Calculated properties

formula; symmetry; functional; result
Ruddlesden-Popper Ba2ZrO4; -; r²SCAN; ΔEf -3.39 eV per atom
rhombohedral Zr4PbC3; R-3m, rhombohedral; r²SCAN; "elongation of the equilibrium crystal shape 1; particle flatness (Wulff model) 1.155; weighted surface energy of the Wulff shape 1.47 J/m²; energy of formation of a 5 nm nanocrystal -0.694 eV per atom; sphericity of the equilibrium crystal shape 0.85"